Relaxed structures from a DFT study of Ni on Ga's site at the Ga core of the 90° Shockley partial in GaP (F-43m)

They can include metastable forms and reference structures, such as a clean host or a free molecule. Learned potentials proposed many of the starting structures, and made any amorphous part.

The defect in the dipole's cell (Ga287NiP288, charge +3, net moment 2 μB), relaxed in r2SCAN:
576
Lattice="18.8726 -18.9398 0.0166 21.1277 18.9398 -0.0294 0 0 15.4207" pbc="T T T"
P 15.077 -13.02 0.01
Ga 17.308 -12.227 0.01
P 10.558 -9.874 0.022
P 17.277 -9.86 0.006
Ga 19.506 -9.074 0.004
P 19.542 -6.708 0.001
P 26.158 -6.702 0.001
Ga 28.377 -5.951 0.02
Ga 8.295 -5.876 0.017
Ga 21.77 -5.914 -0.001
P 28.441 -3.586 0.014
P 8.245 -3.491 0.019
Ga 3.691 -2.757 0.012
P 3.41 -0.392 0.027
Ga 7.81 0.486 0.048
Ga 13.731 0.607 0.014
P 34.089 2.709 0.001
P 7.351 2.815 0.007
Ga 15.974 3.602 -0.007
Ga 22.567 3.566 -0.013
Ga 36.317 3.558 -0.014
P 16.044 5.94 0.001
P 22.676 5.925 -0.006
P 29.428 5.856 0.032
Ga 18.266 6.717 -0.005
Ga 24.922 6.705 0
Ga 31.677 6.671 0
P 11.672 9.07 -0.005
P 18.291 9.069 0
P 24.962 9.075 -0.003
Ga 13.882 9.827 0.026
Ga 20.506 9.867 -0.008
Ga 27.201 9.865 0.009
P 20.476 12.229 -0.012
P 27.19 12.244 -0.005
Ga 16.058 12.95 -0.008
Ga 22.694 13.021 -0.014
P 22.599 15.386 -0.025
Ga 18.14 16.149 -0.024
Ga 29.413 3.467 0.085
P 13.859 12.169 0.068
Ga 30.666 -2.889 0.223
P 31.271 -0.598 0.748
P 33.34 -0.6 1.639
P 11.77 -3.478 1.838
Ga 23.392 0.408 1.849
Ga 10.629 0.65 1.816
P 16.341 -16.174 1.93
Ga 18.557 -15.373 1.933
P 18.436 -13.015 1.934
P 25.039 -12.964 1.92
Ga 13.915 -12.266 1.939
Ga 20.649 -12.223 1.932
P 13.909 -9.877 1.934
P 20.614 -9.863 1.93
P 27.215 -9.832 1.919
Ga 16.154 -9.082 1.936
Ga 22.825 -9.065 1.928
Ga 29.437 -9.119 1.93
P 29.434 -6.791 1.935
P 9.451 -6.655 1.943
P 16.193 -6.705 1.935
P 22.854 -6.707 1.926
Ga 11.708 -5.871 1.893
Ga 18.44 -5.923 1.929
Ga 25.069 -5.926 1.925
P 18.56 -3.553 1.928
P 25.161 -3.567 1.918
P 4.86 -3.523 1.948
Ga 33.76 -2.921 1.931
Ga 14.086 -2.766 1.898
Ga 20.812 -2.753 1.918
Ga 27.378 -2.818 1.933
P 27.698 -0.459 1.863
P 14.491 -0.406 1.938
P 21.118 -0.397 1.893
Ga 16.767 0.411 1.911
Ga 37.792 0.41 1.881
P 4.085 2.765 1.923
P 17.006 2.762 1.918
P 23.681 2.759 1.905
P 10.477 2.943 1.9
Ga 32.843 3.424 1.93
Ga 25.969 3.52 1.914
Ga 6.234 3.638 1.909
Ga 19.243 3.562 1.915
P 32.795 5.827 1.919
P 19.348 5.918 1.921
P 26.047 5.893 1.921
P 12.747 5.986 1.926
Ga 14.968 6.72 1.935
Ga 21.576 6.719 1.921
Ga 8.352 6.779 1.885
P 14.982 9.059 1.948
P 21.615 9.081 1.921
P 28.332 9.055 1.937
Ga 17.19 9.847 1.929
Ga 23.844 9.874 1.922
P 17.158 12.2 1.928
P 23.826 12.242 1.917
Ga 19.358 13.004 1.917
Ga 26.057 13.044 1.922
P 19.255 15.364 1.903
Ga 21.451 16.169 1.899
P 21.165 18.534 1.884
Ga 9.437 -9.055 1.952
Ga 31.633 -6.047 2.039
Ga 7.092 -2.683 1.967
Ga 4.517 0.422 1.959
Ga 12.696 3.66 1.953
Ga 28.306 6.662 1.963
P 6.844 -0.309 2.054
P 30.489 2.651 2.064
P 31.593 -3.711 2.172
Ga 29.856 0.364 2.371
P 11.334 -0.412 3.728
Ga 26.588 0.384 3.743
Ga 34.322 0.385 3.71
P 12.817 -6.661 3.848
P 28.329 -3.761 3.848
P 21.882 -3.554 3.847
Ga 24.11 -2.763 3.843
Ga 10.715 -2.733 3.81
P 3.362 -0.401 3.845
P 24.371 -0.405 3.816
P 36.629 -0.414 3.751
Ga 1.114 0.405 3.831
Ga 20.047 0.406 3.838
P 34.062 2.732 3.834
P 13.742 2.787 3.844
P 20.321 2.76 3.84
Ga 36.312 3.546 3.822
Ga 22.575 3.558 3.835
P 22.684 5.922 3.843
P 9.448 6.067 3.82
Ga 24.93 6.708 3.846
P 24.973 9.082 3.846
Ga 20.501 9.86 3.849
P 20.469 12.22 3.844
P 27.22 12.275 3.847
Ga 22.683 13.012 3.84
P 22.576 15.373 3.83
Ga 18.141 16.17 3.821
P 19.662 -16.178 3.862
Ga 21.857 -15.372 3.868
P 15.074 -13.029 3.862
P 21.748 -13.018 3.862
Ga 17.307 -12.235 3.861
Ga 23.941 -12.212 3.861
P 10.559 -9.884 3.874
P 17.279 -9.868 3.86
P 23.906 -9.865 3.857
Ga 12.794 -9.056 3.86
Ga 19.507 -9.078 3.858
Ga 26.109 -9.09 3.851
P 26.115 -6.755 3.854
P 19.543 -6.713 3.855
Ga 28.337 -6.078 3.861
Ga 15.078 -5.898 3.861
Ga 21.769 -5.917 3.853
Ga 8.334 -5.813 3.875
P 34.855 -3.616 3.873
P 15.171 -3.515 3.865
P 8.349 -3.39 3.878
Ga 3.658 -2.765 3.86
Ga 17.462 -2.756 3.853
P 17.765 -0.399 3.869
Ga 13.519 0.443 3.896
P 27.064 2.712 3.868
P 7.264 2.904 3.859
Ga 15.959 3.57 3.852
Ga 9.415 3.758 3.851
P 29.422 5.849 3.917
P 16.041 5.919 3.859
Ga 18.26 6.705 3.85
Ga 31.678 6.658 3.855
Ga 11.666 6.772 3.851
P 11.668 9.098 3.855
P 18.288 9.059 3.853
Ga 13.89 9.818 3.884
Ga 27.215 9.884 3.857
P 13.876 12.149 3.923
Ga 16.059 12.967 3.862
Ga 29.398 3.461 3.983
Ga 30.447 -2.917 4.1
Ga 7.738 0.607 4.097
P 29.875 -0.611 4.643
Ga 9.931 0.639 5.239
P 27.796 -0.603 5.508
P 33.437 -0.466 5.685
Ga 37.755 0.399 5.695
P 10.507 2.874 5.701
P 21.156 18.54 5.725
P 16.315 -16.181 5.784
Ga 18.538 -15.383 5.789
P 18.425 -13.023 5.791
P 25.034 -12.964 5.804
Ga 13.95 -12.227 5.793
Ga 20.64 -12.23 5.792
P 13.926 -9.852 5.787
P 20.607 -9.87 5.788
P 27.214 -9.823 5.785
Ga 9.437 -9.06 5.801
Ga 16.166 -9.07 5.786
Ga 22.817 -9.074 5.786
Ga 29.435 -9.1 5.802
P 29.434 -6.768 5.808
P 9.449 -6.661 5.799
P 16.201 -6.698 5.782
P 22.844 -6.719 5.783
Ga 25.059 -5.953 5.783
Ga 11.704 -5.865 5.793
Ga 18.446 -5.919 5.781
P 4.813 -3.564 5.784
P 18.563 -3.552 5.777
P 25.129 -3.601 5.778
P 11.759 -3.467 5.801
Ga 27.342 -2.91 5.76
Ga 20.813 -2.753 5.775
Ga 33.744 -2.83 5.786
Ga 7.026 -2.724 5.786
Ga 14.071 -2.723 5.817
P 6.525 -0.394 5.846
P 21.1 -0.397 5.775
Ga 4.322 0.408 5.82
Ga 16.691 0.41 5.817
Ga 23.351 0.418 5.758
P 4.063 2.769 5.789
P 17.009 2.757 5.779
P 23.659 2.766 5.773
Ga 25.933 3.546 5.769
Ga 32.928 3.532 5.802
Ga 6.22 3.635 5.798
Ga 12.697 3.632 5.751
Ga 19.246 3.555 5.772
P 19.348 5.913 5.776
P 26.034 5.91 5.782
P 32.845 5.899 5.78
P 12.748 5.967 5.765
Ga 14.964 6.716 5.787
Ga 21.577 6.709 5.773
Ga 28.291 6.684 5.818
Ga 8.349 6.786 5.761
P 14.982 9.057 5.808
P 21.61 9.07 5.775
P 28.326 9.067 5.792
Ga 17.192 9.838 5.781
Ga 23.839 9.856 5.774
P 17.164 12.187 5.779
P 23.809 12.221 5.768
Ga 19.358 13.01 5.769
Ga 26.035 13.013 5.768
P 19.25 15.372 5.755
Ga 21.446 16.175 5.755
Ga 31.642 -6.035 5.863
P 31.613 -3.695 5.946
P 14.391 -0.358 5.902
P 30.688 2.698 5.923
Ga 31.294 0.406 6.225
P 9.856 -0.382 7.397
Ga 10.419 -2.708 7.64
P 24.525 -0.404 7.621
Ga 26.84 0.389 7.576
Ga 34.554 0.368 7.569
Ga 9.469 3.687 7.628
P 19.651 -16.179 7.723
Ga 21.847 -15.371 7.728
P 15.077 -13.021 7.723
P 21.751 -13.012 7.723
Ga 17.308 -12.229 7.721
Ga 23.94 -12.183 7.722
P 10.558 -9.877 7.731
P 17.278 -9.862 7.716
P 23.921 -9.834 7.717
Ga 12.798 -9.068 7.719
Ga 19.507 -9.074 7.715
Ga 26.131 -9.05 7.714
P 12.833 -6.681 7.709
P 19.543 -6.708 7.711
P 26.158 -6.701 7.715
Ga 28.378 -5.952 7.73
Ga 8.269 -5.903 7.724
Ga 15.092 -5.916 7.714
Ga 21.771 -5.914 7.71
P 28.443 -3.587 7.724
P 34.847 -3.642 7.701
P 8.191 -3.531 7.718
P 15.205 -3.545 7.714
P 21.889 -3.548 7.703
Ga 3.666 -2.765 7.722
Ga 17.478 -2.765 7.71
Ga 24.12 -2.751 7.699
P 17.77 -0.409 7.723
P 36.767 -0.421 7.659
Ga 1.076 0.4 7.724
Ga 7.611 0.419 7.746
Ga 20.025 0.406 7.7
P 27.101 2.732 7.671
P 34.089 2.708 7.713
P 7.336 2.787 7.689
P 20.312 2.758 7.706
P 13.761 2.903 7.702
Ga 15.989 3.607 7.703
Ga 22.563 3.562 7.701
Ga 36.316 3.556 7.699
P 16.057 5.947 7.713
P 22.672 5.921 7.706
P 29.428 5.855 7.742
P 9.455 6.011 7.669
Ga 11.667 6.747 7.69
Ga 18.272 6.722 7.705
Ga 24.918 6.698 7.711
Ga 31.677 6.669 7.709
P 11.67 9.074 7.701
P 18.294 9.073 7.711
P 24.954 9.065 7.707
Ga 13.882 9.83 7.736
Ga 27.192 9.85 7.719
Ga 20.507 9.866 7.702
P 20.471 12.226 7.699
P 27.17 12.223 7.702
Ga 16.059 12.952 7.702
Ga 22.686 13.015 7.696
P 22.58 15.377 7.686
Ga 18.141 16.151 7.688
P 3.337 -0.405 7.775
Ga 29.413 3.466 7.795
P 13.859 12.171 7.778
Ga 30.667 -2.889 7.932
Ga 13.427 0.606 7.852
P 31.273 -0.598 8.457
Ga 10.954 0.646 9.147
P 33.342 -0.6 9.35
P 11.735 -3.424 9.547
P 10.54 2.911 9.544
P 16.337 -16.175 9.647
P 18.433 -13.015 9.648
P 25.048 -12.984 9.635
Ga 20.646 -12.222 9.648
P 13.91 -9.879 9.648
P 20.613 -9.862 9.642
P 27.218 -9.845 9.633
Ga 16.154 -9.086 9.646
Ga 22.824 -9.063 9.644
Ga 29.437 -9.122 9.641
P 29.434 -6.793 9.646
P 9.447 -6.659 9.646
P 16.196 -6.71 9.644
P 22.855 -6.706 9.638
Ga 18.442 -5.926 9.64
Ga 25.07 -5.926 9.638
Ga 11.694 -5.835 9.607
P 18.564 -3.558 9.638
P 25.162 -3.566 9.629
Ga 33.76 -2.922 9.642
Ga 20.815 -2.754 9.629
Ga 27.379 -2.819 9.643
Ga 14.067 -2.733 9.614
P 27.7 -0.46 9.571
P 21.129 -0.399 9.602
Ga 23.399 0.408 9.559
Ga 37.784 0.409 9.607
P 4.089 2.764 9.634
P 16.997 2.759 9.638
P 23.682 2.759 9.617
Ga 32.842 3.424 9.641
Ga 25.97 3.52 9.626
Ga 6.252 3.61 9.599
Ga 19.234 3.557 9.632
Ga 12.711 3.716 9.62
P 32.794 5.827 9.629
P 19.344 5.915 9.634
P 26.047 5.892 9.632
P 12.758 6.028 9.634
Ga 14.979 6.737 9.641
Ga 21.572 6.714 9.633
Ga 8.362 6.762 9.6
P 21.61 9.076 9.633
P 28.331 9.052 9.647
Ga 17.194 9.854 9.64
Ga 23.839 9.866 9.633
P 17.159 12.204 9.64
P 23.816 12.233 9.627
Ga 19.359 13.005 9.629
Ga 26.045 13.027 9.631
P 19.253 15.364 9.617
Ga 21.448 16.168 9.616
P 21.152 18.531 9.625
Ga 18.552 -15.373 9.653
Ga 13.914 -12.267 9.651
Ga 9.438 -9.058 9.66
Ga 31.633 -6.048 9.75
P 4.836 -3.542 9.653
Ga 7.065 -2.726 9.678
P 14.44 -0.384 9.709
Ga 4.466 0.416 9.688
Ga 16.715 0.41 9.651
Ga 28.306 6.66 9.673
P 14.988 9.072 9.658
P 6.787 -0.356 9.782
P 30.489 2.651 9.774
P 31.593 -3.712 9.883
Ga 29.858 0.363 10.08
P 10.949 -0.25 11.346
Ga 34.315 0.384 11.424
Ga 10.654 -2.639 11.507
P 24.378 -0.405 11.525
P 36.619 -0.416 11.471
Ga 20.063 0.406 11.545
Ga 26.593 0.384 11.452
P 34.059 2.732 11.547
P 13.694 2.794 11.539
P 7.341 2.884 11.542
Ga 36.309 3.546 11.536
Ga 22.575 3.558 11.547
Ga 9.511 3.692 11.53
P 9.47 6.02 11.523
P 22.582 15.373 11.545
Ga 18.14 16.169 11.536
P 19.673 -16.177 11.577
Ga 21.871 -15.372 11.58
P 15.072 -13.031 11.574
P 21.753 -13.019 11.575
Ga 17.304 -12.235 11.573
Ga 23.949 -12.22 11.569
P 10.557 -9.882 11.584
P 17.278 -9.87 11.57
P 23.91 -9.871 11.568
Ga 19.507 -9.079 11.569
Ga 26.113 -9.095 11.562
Ga 12.79 -9.048 11.567
P 26.116 -6.759 11.565
P 19.545 -6.715 11.565
P 12.811 -6.648 11.551
Ga 28.337 -6.08 11.572
Ga 15.079 -5.903 11.564
Ga 21.77 -5.916 11.563
Ga 8.329 -5.834 11.578
P 28.329 -3.762 11.559
P 21.885 -3.555 11.556
P 34.853 -3.618 11.586
P 15.17 -3.527 11.56
P 8.337 -3.425 11.574
Ga 3.668 -2.771 11.579
Ga 17.461 -2.764 11.56
Ga 24.113 -2.762 11.553
P 3.383 -0.405 11.595
P 17.79 -0.408 11.564
Ga 1.124 0.407 11.564
Ga 13.282 0.465 11.59
P 27.066 2.713 11.578
P 20.321 2.759 11.554
Ga 15.924 3.561 11.558
P 16.03 5.913 11.568
P 22.682 5.922 11.555
P 29.422 5.85 11.628
Ga 18.251 6.701 11.561
Ga 24.929 6.706 11.557
Ga 31.677 6.66 11.566
Ga 11.668 6.776 11.563
P 11.667 9.101 11.568
P 18.285 9.056 11.563
P 24.97 9.08 11.557
Ga 13.89 9.817 11.594
Ga 20.499 9.858 11.561
Ga 27.212 9.878 11.567
P 13.876 12.149 11.635
P 20.469 12.219 11.556
P 27.214 12.267 11.555
Ga 16.058 12.966 11.574
Ga 22.685 13.011 11.554
Ga 7.847 0.603 11.694
Ga 29.399 3.462 11.694
Ga 30.446 -2.918 11.811
P 29.874 -0.611 12.353
Ni 10.001 0.57 13.126
P 27.796 -0.603 13.219
P 33.431 -0.467 13.397
Ga 37.754 0.4 13.409
P 10.458 2.746 13.423
Ga 12.617 3.602 13.441
P 21.156 18.538 13.442
P 16.319 -16.18 13.494
Ga 18.543 -15.382 13.5
P 18.426 -13.022 13.502
P 25.056 -12.979 13.502
Ga 13.948 -12.226 13.501
Ga 20.641 -12.23 13.501
P 13.925 -9.851 13.491
P 20.607 -9.87 13.498
P 27.221 -9.838 13.49
Ga 9.439 -9.056 13.513
Ga 16.166 -9.072 13.495
Ga 22.818 -9.074 13.492
Ga 29.437 -9.102 13.515
P 29.434 -6.769 13.521
P 9.451 -6.656 13.508
P 16.202 -6.702 13.486
P 22.844 -6.719 13.492
Ga 25.059 -5.953 13.492
Ga 18.447 -5.923 13.49
Ga 11.697 -5.839 13.488
P 18.568 -3.557 13.482
P 25.129 -3.601 13.489
P 4.848 -3.544 13.5
P 11.737 -3.431 13.483
Ga 27.342 -2.91 13.47
Ga 14.058 -2.758 13.506
Ga 20.817 -2.755 13.483
Ga 33.742 -2.83 13.497
Ga 7.084 -2.737 13.495
P 6.761 -0.371 13.549
P 14.392 -0.391 13.48
P 21.116 -0.399 13.479
Ga 4.458 0.422 13.51
Ga 16.713 0.411 13.478
Ga 23.361 0.419 13.467
P 4.107 2.771 13.488
P 16.991 2.759 13.483
P 23.663 2.768 13.483
Ga 25.936 3.547 13.48
Ga 32.925 3.533 13.513
Ga 6.274 3.617 13.498
Ga 19.237 3.556 13.481
P 12.729 5.945 13.48
P 19.345 5.914 13.486
P 26.036 5.912 13.492
P 32.844 5.9 13.491
Ga 14.948 6.701 13.494
Ga 21.576 6.711 13.483
Ga 28.293 6.687 13.53
Ga 8.371 6.767 13.458
P 14.976 9.045 13.519
P 21.613 9.074 13.486
P 28.327 9.071 13.503
Ga 17.187 9.832 13.491
Ga 23.844 9.863 13.486
P 17.163 12.183 13.491
P 23.822 12.232 13.48
Ga 19.357 13.007 13.481
Ga 26.052 13.026 13.482
P 19.253 15.371 13.467
Ga 21.451 16.174 13.469
Ga 31.642 -6.036 13.575
P 30.686 2.699 13.634
P 31.611 -3.697 13.657
Ga 31.29 0.406 13.937
P 10.228 -0.28 15.209
P 24.525 -0.404 15.334
Ga 26.84 0.389 15.288
Ga 34.549 0.369 15.278
Ga 9.488 3.691 15.322
P 19.669 -16.177 15.424
Ga 21.867 -15.374 15.429
P 21.758 -13.014 15.426
Ga 23.947 -12.185 15.418
P 23.924 -9.836 15.419
Ga 12.798 -9.068 15.421
Ga 26.133 -9.052 15.415
P 12.833 -6.682 15.4
Ga 15.093 -5.923 15.417
P 15.209 -3.551 15.407
P 34.846 -3.643 15.411
P 21.888 -3.548 15.414
Ga 17.483 -2.769 15.411
Ga 24.12 -2.75 15.409
Ga 10.488 -2.665 15.385
P 17.784 -0.411 15.397
P 36.761 -0.423 15.366
Ga 1.12 0.404 15.41
Ga 20.037 0.407 15.395
P 27.102 2.733 15.382
P 20.315 2.759 15.408
P 13.715 2.897 15.404
P 9.461 6.013 15.387
Ga 11.669 6.743 15.405
